DFT results

compound & symmetry & case & functional & remark & total magnetic moment per atom [μ_B/atom] \\
\hline
lanthanum manganese oxide La$_2$MnO$_4$ & I4/mmm & - & r2SCAN meta-GGA & not the ground state & 0.6 \\
Li2NiO2 & P-3m1 & - & DFT-LDA & - & 0.4 \\
Fe2Pd & Cmmm & - & HSE06 hybrid DFT & - & 2.2 \\
scandium niobium vanadium silicide Sc$_4$NbV$_3$Si$_4$ & I$\bar{4}$2m & - & AM05 & - & 0.0 \\
V-Pt compound VPt & Pm$\bar{3}$m & - & DFT (PBEsol) & - & 1.0 \\
Y-Fe-Cd compound Y$_3$Fe$_2$Cd & P4/mmm & - & TASK & - & 0.6 \\
Ni5Ge & Cmmm & - & r2SCAN meta-GGA & - & 0.3 \\
manganese zinc telluride MnZn$_3$Te$_4$ & P$\bar{4}$2m & -1.6% biaxial strain in the (110) plane & HSE06 hybrid DFT & - & 0.0 \\
Sc-Mn-Ir-Sn compound Sc$_2$MnIr$_2$Sn & P$\bar{3}$m1 & - & r2SCAN+rVV10 & - & 0.7 \\
Co2Ni3Cu & P4/mmm & - & HSE06 hybrid DFT & - & 1.0 \\
wolframite-type nickel tungstate & - & -0.75% biaxial strain in the (010) plane & SCAN+rVV10 & not the ground state & 0.3 \\
strontium iron tantalum oxide Sr$_2$FeTaO$_6$ & Fm$\bar{3}$m & - & LAK & not the ground state & 0.5 \\